Computed values

revPBE gives orthorhombic InSc<sub>3</sub>N<sub>4</sub> (Cmmm) (-1% uniaxial strain along [001]) an effective mass of electrons of 0.30 m_e.